First-principles data

NiZn5 (P-62m) by r2SCAN => wavelength (dip in reflectance) 630 nm, reflectance (dip in reflectance) 44 %